Calculated properties

unsupported (210) nanosheet comprising 3 cationic layers of antipolar Pbca-HfO2, indices defined for lattice constants 10.0, 5.2, 5.0 Å, nothing adsorbed
functional: HSE06 on r²SCAN+rVV10 geometries
remark: not checked against measurements; it may have no barrier to the lower form; only metastable; the k-mesh can miss a band edge
χ (from bulk CBM, face with higher E_vac): 0.75 eV
bulk-based EA of the surface with the lower E_vac: 0.72 eV